Relaxed structures from a DFT study of these cases:
- an In dangling bond (backed by two As and two O) with added Cl near the interface of Al2O3 on In-terminated InAs(001)
- an In dangling bond (backed by two As and two O) near the interface of Al2O3 on In-terminated InAs(001)

They can include metastable forms and reference structures, such as a clean host or a free molecule. Learned potentials proposed many of the starting structures, and made any amorphous part.

A periodic cell (Al62As40ClHIn48O104), relaxed in HSE06:
256
Lattice="12.2171 0 0 0 12.2171 0 -0.1269 -0.2775 28.9809" pbc="T T T"
In 2.682 0.203 0.307
In 6.323 8.769 0.487
In 11.976 9.047 0.534
In 6.151 3.067 0.6
In 8.97 6.158 0.608
In 9.292 11.807 0.662
As 1.397 4.242 1.429
As 4.455 7.357 1.65
As 4.415 1.52 1.841
As 1.472 10.616 1.799
As 10.754 1.382 1.878
As 7.43 10.612 1.999
As 7.542 4.613 2.148
As 10.645 7.463 2.117
In 3.026 9.008 3.234
In 2.88 3.049 3.318
In 0.092 5.843 3.264
In 5.919 -0.026 3.43
In 9.165 2.965 3.382
In 5.905 6.079 3.51
In 9.062 9.08 3.462
In 0.03 12.114 3.456
As 1.51 7.494 4.821
As 1.498 1.477 4.943
As 7.568 1.45 4.888
As 10.716 4.464 4.9
As 4.461 10.551 4.885
As 10.638 10.61 4.938
As 4.409 4.485 4.956
As 7.52 7.574 4.968
In 6.031 2.97 6.431
In 9.121 6.015 6.389
In 12.165 9.009 6.397
In 2.994 12.123 6.441
In 9.082 12.137 6.448
In 12.166 2.955 6.484
In 2.972 6.064 6.497
In 6.026 9.104 6.478
As 7.57 4.521 7.936
As 1.452 10.583 7.933
As 4.52 1.433 7.982
As 10.602 1.455 7.977
As 1.446 4.516 8.001
As 10.614 7.526 7.975
As 4.546 7.555 8.014
As 7.555 10.621 7.993
In 3.006 3.01 9.504
In 9.1 3.029 9.484
In 12.112 5.992 9.547
In 9.053 9.05 9.513
In 3.041 9.144 9.484
In 6.027 12.122 9.542
In 12.135 12.117 9.46
In 6.071 6.005 9.553
As 1.525 7.556 10.921
As 1.443 1.462 10.984
As 7.554 1.51 10.982
As 10.597 10.623 10.99
As 4.526 4.473 11.097
As 10.597 4.471 11.123
As 7.551 7.543 11.106
As 4.506 10.636 11.118
In 0.088 9.163 12.388
In 9.113 0.035 12.476
In 2.973 0.039 12.577
In 6.019 2.876 12.638
In 12.118 2.867 12.603
In 2.987 6.095 12.56
In 9.117 6.07 12.71
In 5.927 8.973 12.707
As 10.916 7.654 13.938
As 7.453 10.824 13.933
As 1.501 4.43 14.03
As 1.295 10.857 14.016
As 7.519 4.383 14.148
As 10.657 1.311 14.233
As 4.5 1.408 14.297
As 4.386 7.459 14.289
Cl 7.774 7.511 14.739
In 9.35 9.5 15.083
In 2.904 9.402 15.36
In 0.1 6.032 15.501
In 8.883 2.678 15.568
In 3.278 3.336 15.612
In 5.988 11.966 15.831
In 11.972 11.952 15.987
In 6.229 5.7 16.117
O 7.314 1.45 16.252
O 11.017 10.063 16.296
O 4.649 10.03 16.358
O 4.195 5.005 16.624
O 10.801 5.447 16.64
O 1.601 6.664 16.955
O 6.366 7.59 17.067
O 1.551 0.002 17.186
O 8.354 10.044 17.257
O 2.496 2.647 17.436
O 7.922 5.199 17.396
Al 5.018 8.648 17.407
O 1.781 9.483 17.412
Al 9.486 6.081 17.476
O 9.385 7.849 17.514
O 9.436 2.961 17.576
O 11.686 1.349 17.656
Al 3.135 5.976 17.674
Al 10.56 9.224 17.785
Al 7.684 8.483 17.886
Al 7.304 1.359 17.993
Al 1.18 1.538 17.983
O 6.089 0.06 18.074
Al 1.204 7.983 18.074
O 3.879 7.536 18.226
Al 1.996 10.974 18.331
O 8.775 0.622 18.589
Al 8.426 3.942 18.649
O 6.005 9.53 18.601
Al 8.734 11.114 18.608
O 11.786 8.324 18.703
Al 10.43 2.005 18.76
O 6.964 2.874 18.84
O 10.454 10.683 18.799
O 2.574 4.897 19.023
O 3.558 11.12 18.954
Al 5.237 11.1 19.027
Al 2.928 3.161 19.106
O 9.493 5.541 19.239
O 5.568 5.108 19.43
O 7.573 7.615 19.48
O 1.806 7.445 19.609
O 1.696 1.983 19.67
O 11.717 3.307 19.652
O 0.876 11.433 19.77
O 8.107 10.145 19.933
Al 6.254 6.519 20.039
O 4.323 2.624 20.082
O 9.36 3.152 20.09
Al 5.877 3.544 20.081
Al 11.303 11.451 20.11
O 12.083 5.958 20.167
Al 3.474 7.816 20.196
O 10.763 0.906 20.296
Al 10.785 4.7 20.254
Al 1.665 5.711 20.4
Al 11.623 7.672 20.424
Al 6.598 9.119 20.37
O 5.24 7.873 20.485
Al 8.92 6.603 20.701
O 9.889 8.074 20.824
O 5.632 10.695 20.787
Al 0.563 2.7 20.977
O 3.019 9.305 21.158
Al 1.669 -0.151 21.296
O 7.373 6.079 21.334
O 3.097 6.423 21.318
Al 9.979 2.113 21.39
Al 9.001 9.688 21.418
O 3.413 -0.024 21.542
O 1.473 4.199 21.5
O 10.652 10.494 21.472
O 5.981 1.023 21.644
Al 4.264 1.574 21.604
O 6.725 3.541 21.626
O 10.009 5.464 21.694
O 0.237 8.146 21.875
Al 4.115 10.503 21.922
O 1.007 1.268 22.035
O 7.419 8.798 22.021
O 11.334 2.772 22.301
Al 1.644 9.19 22.317
O 0.898 10.829 22.313
O 8.334 11.167 22.319
Al 6.628 11.68 22.271
O 8.775 1.66 22.529
Al 7.037 2.123 22.649
Al 7.033 5.129 22.764
Al 3.969 6.393 22.828
O 3.866 2.618 22.901
O 5.221 5.138 22.935
Al 11.495 10.755 23.018
O 4.81 7.855 23.211
O 5.405 10.836 23.165
Al 1.339 4.575 23.263
O 10.89 0.194 23.446
O -0.027 5.631 23.408
Al 6.514 8.119 23.436
Al 8.983 0.122 23.53
Al 0.011 1.58 23.496
O 8.48 4.408 23.512
Al 10.273 5.237 23.494
O 3.056 10.359 23.544
Al -0.035 7.487 23.719
O 1.757 8.209 23.745
O 7.135 0.512 23.818
Al 4.759 3.712 23.87
O 2.747 5.536 23.926
O 7.178 6.581 24.033
O 11.515 9.386 24.101
O 6.348 2.855 24.176
O 0.962 3.104 24.176
O 10.35 6.893 24.214
Al 4.293 11.27 24.412
O 4.518 0.643 25.024
O 6.569 9.06 25.005
Al 2.664 9.159 24.959
O 8.945 11.291 25.002
O 0.707 0.846 25.141
Al 8.346 3.637 25.102
O 10.109 4.137 25.2
Al 6.484 1.264 25.346
O 4.48 4.546 25.481
Al 3.329 5.938 25.61
O 0.315 7.529 25.608
Al 7.477 10.447 25.588
O 3.538 7.732 25.711
Al 1.298 2.437 25.779
Al 7.294 6.399 25.819
Al 11.984 9.296 25.835
O 4.203 10.134 25.761
O 8.184 2.006 25.859
O 1.438 10.135 25.927
Al 10.439 6.951 25.965
O 7.251 4.611 26.156
Al 5.162 8.419 26.178
O 6.445 11.726 26.253
O 11.404 10.947 26.379
Al 0.718 11.77 26.366
O 8.752 7.075 26.513
Al 4.086 1.378 26.571
O 2.774 2.4 26.587
O 5.833 6.876 26.607
Al 9.718 11.119 26.621
O 5.615 2.25 26.666
Al 5.629 4.047 26.724
Al 10.932 4.032 26.741
O 10.692 8.495 26.834
O 0.204 3.127 26.939
O 2.262 5.672 26.999
O 11.384 5.724 26.96
O 8.396 9.95 26.986
Al 0.73 6.62 27.095
Al 5.076 10.972 27.098
Al 8.729 1.802 27.576
O 4.01 -0.022 27.708
O 9.466 0.202 27.725
O 5.455 9.398 27.732
O 10.092 2.898 27.817
Al 9.113 8.55 27.759
O 0.981 0.379 27.939
H 9.217 5.036 28.166
O 4.982 4.272 28.353
O 0.904 7.622 28.457
O 7.541 1.738 28.802
In 11.955 2.088 28.753
O 10.078 9.759 28.918
In 3.155 5.234 28.955
O 8.044 7.749 28.958

A periodic cell (Al62As40ClHIn48O104), relaxed in HSE06:
256
Lattice="12.2171 0 0 0 12.2171 0 -0.1269 -0.2775 28.9809" pbc="T T T"
In 2.678 0.199 0.308
In 6.332 8.765 0.493
In 11.982 9.044 0.536
In 6.155 3.061 0.599
In 8.981 6.155 0.598
In 9.303 11.807 0.653
As 1.41 4.228 1.43
As 4.471 7.345 1.653
As 4.427 1.505 1.84
As 1.487 10.604 1.799
As 10.77 1.373 1.874
As 7.45 10.605 1.999
As 7.562 4.6 2.141
As 10.663 7.447 2.11
In 3.049 8.998 3.235
In 2.9 3.037 3.317
In 0.112 5.831 3.262
In 9.182 2.953 3.381
In 5.94 12.183 3.429
In 5.928 6.063 3.507
In 9.087 9.068 3.453
In 0.049 12.104 3.453
As 1.537 7.476 4.819
As 7.596 1.431 4.889
As 1.526 1.459 4.939
As 10.741 4.447 4.897
As 4.493 10.534 4.884
As 10.668 10.589 4.934
As 4.437 4.465 4.955
As 7.554 7.555 4.958
In 6.059 2.948 6.432
In 9.151 5.997 6.387
In -0.016 8.994 6.395
In 3.029 12.109 6.437
In 9.115 12.113 6.447
In -0.02 2.939 6.477
In 3.004 6.046 6.494
In 6.068 9.085 6.466
As 7.605 4.495 7.931
As 1.502 10.558 7.931
As 4.555 1.409 7.987
As 10.647 1.425 7.969
As 1.483 4.49 7.996
As 4.601 7.525 7.999
As 10.655 7.502 7.97
As 7.593 10.593 7.995
In 3.038 2.987 9.509
In 9.138 2.993 9.468
In 12.158 5.973 9.542
In 9.099 9.02 9.509
In 3.12 9.128 9.466
In -0.017 12.105 9.454
In 6.066 12.093 9.546
In 6.097 5.961 9.555
As 1.628 7.509 10.886
As 1.507 1.428 11.005
As 7.581 1.498 10.976
As 10.658 10.601 10.966
As 4.563 4.432 11.112
As 10.644 4.431 11.099
As 7.598 7.494 11.096
As 4.542 10.623 11.134
In 0.214 9.16 12.301
In 9.17 0.028 12.431
In 3.078 0.079 12.65
In -0.035 2.862 12.595
In 3.033 6.049 12.589
In 6.014 2.801 12.67
In 9.123 5.973 12.687
In 5.984 8.942 12.666
As 11.089 7.508 13.755
As 7.599 10.717 13.871
As 1.328 10.851 13.996
As 1.558 4.376 14.081
As 10.673 1.32 14.207
As 7.501 4.347 14.159
As 4.454 7.453 14.287
As 4.684 1.272 14.408
Cl 7.976 7.409 14.845
In 9.602 9.362 14.799
In 2.965 9.426 15.329
In 0.137 5.987 15.53
In 8.855 2.619 15.561
In 3.382 3.238 15.616
In 11.958 11.965 15.949
In 6.374 11.592 16.048
In 6.214 5.762 16.101
O 7.373 1.319 16.3
O 10.978 10.069 16.265
O 4.693 10.034 16.379
O 4.21 4.985 16.624
O 10.797 5.708 16.717
O 1.623 6.66 16.961
O 6.357 7.672 17.05
O 1.506 0.002 17.168
O 7.989 10.301 17.238
O 2.49 2.636 17.434
O 7.898 5.289 17.396
Al 4.973 8.644 17.447
O 1.811 9.483 17.411
O 9.429 3.016 17.547
Al 9.41 6.255 17.494
O 11.656 1.372 17.644
O 9.301 8.055 17.567
Al 3.146 5.944 17.678
Al 10.609 9.265 17.783
Al 7.593 8.645 17.922
Al 7.286 1.397 18.044
Al 1.152 1.546 17.971
Al 1.228 7.983 18.075
O 6.126 0.072 18.227
O 3.869 7.508 18.251
Al 1.973 10.988 18.32
Al 8.423 4.013 18.61
Al 8.644 11.192 18.618
O 8.777 0.703 18.661
Al 10.397 2.032 18.746
O 11.806 8.364 18.705
O 5.893 9.534 18.676
O 6.95 2.946 18.812
O 10.375 10.726 18.753
O 2.555 4.887 19.028
O 3.516 11.191 18.97
Al 2.909 3.15 19.106
Al 5.19 11.133 19.109
O 9.467 5.609 19.232
O 5.517 5.131 19.444
O 7.514 7.651 19.479
O 11.701 3.335 19.641
O 1.793 7.452 19.625
O 1.667 1.978 19.663
O 0.833 11.436 19.75
O 8.072 10.134 19.91
Al 6.229 6.531 20.043
O 4.309 2.626 20.084
O 9.349 3.207 20.071
Al 5.855 3.568 20.078
Al 11.258 11.482 20.075
Al 10.761 4.729 20.23
O 12.067 5.975 20.158
Al 3.453 7.81 20.227
O 10.763 0.944 20.293
Al 1.645 5.707 20.401
Al 11.613 7.687 20.421
Al 6.552 9.114 20.41
O 5.208 7.861 20.541
Al 8.901 6.627 20.709
O 9.874 8.095 20.816
O 5.604 10.696 20.843
Al 0.532 2.706 20.968
O 3.006 9.314 21.175
Al 1.645 -0.142 21.274
O 7.358 6.084 21.329
O 3.065 6.42 21.34
Al 9.957 2.15 21.374
Al 8.979 9.699 21.401
O 10.631 10.516 21.442
O 1.453 4.198 21.496
O 3.389 -0.017 21.558
Al 4.242 1.583 21.614
O 6.707 3.548 21.621
O 5.956 1.028 21.656
O 9.997 5.485 21.687
O 0.214 8.152 21.878
O 0.982 1.273 22.024
O 7.406 8.803 22.036
Al 4.086 10.511 21.971
O 11.312 2.788 22.3
Al 1.618 9.194 22.315
O 0.885 10.834 22.299
O 8.311 11.178 22.3
Al 6.601 11.688 22.291
O 8.756 1.667 22.506
Al 7.021 2.132 22.645
Al 7.022 5.134 22.762
Al 3.955 6.399 22.839
O 3.847 2.633 22.907
O 5.211 5.147 22.939
Al 11.479 10.762 22.996
O 4.792 7.861 23.241
O 5.392 10.845 23.205
Al 1.33 4.575 23.259
O 10.873 0.197 23.437
O -0.034 5.634 23.402
Al 8.97 0.13 23.513
Al -0.007 1.586 23.488
O 8.473 4.409 23.505
Al 10.268 5.242 23.485
Al 6.499 8.122 23.451
O 3.04 10.377 23.571
Al -0.045 7.487 23.717
O 1.748 8.215 23.741
O 7.13 0.525 23.818
Al 4.747 3.721 23.875
O 2.736 5.535 23.935
O 7.17 6.583 24.034
O 11.504 9.397 24.089
O 6.336 2.863 24.175
O 0.948 3.105 24.172
O 10.343 6.897 24.21
Al 4.277 11.281 24.445
O 4.512 0.66 25.034
O 6.56 9.057 25.02
Al 2.65 9.159 24.965
O 8.929 11.293 24.987
O 0.696 0.848 25.136
Al 8.34 3.645 25.098
O 10.1 4.144 25.198
Al 6.476 1.273 25.348
O 4.474 4.551 25.488
Al 3.321 5.94 25.617
O 0.309 7.534 25.601
Al 7.466 10.449 25.591
O 3.522 7.736 25.724
Al 1.29 2.438 25.773
Al 7.286 6.406 25.82
Al 11.973 9.302 25.825
O 4.192 10.138 25.785
O 8.178 2.013 25.858
O 1.426 10.136 25.929
Al 10.429 6.954 25.961
O 7.247 4.618 26.155
Al 5.149 8.421 26.191
O 6.436 11.73 26.255
O 11.394 10.954 26.367
Al 0.709 11.773 26.362
O 8.744 7.085 26.508
Al 4.082 1.389 26.583
O 2.763 2.403 26.589
O 5.823 6.877 26.612
Al 9.71 11.133 26.6
O 5.614 2.259 26.673
Al 10.925 4.037 26.739
Al 5.627 4.056 26.729
O 10.688 8.499 26.826
O 0.197 3.129 26.934
O 2.254 5.669 27.003
O 11.377 5.73 26.957
O 8.398 9.962 26.987
Al 0.724 6.625 27.09
Al 5.076 10.975 27.115
Al 8.728 1.805 27.573
O 4.011 -0.013 27.717
O 9.473 0.208 27.716
O 5.457 9.4 27.745
O 10.088 2.904 27.819
Al 9.116 8.56 27.758
O 0.978 0.377 27.937
H 9.204 5.039 28.145
O 4.983 4.273 28.36
O 0.906 7.624 28.451
In 11.956 2.089 28.747
O 7.541 1.724 28.798
O 10.084 9.752 28.923
In 3.154 5.232 28.956
O 8.053 7.749 28.958
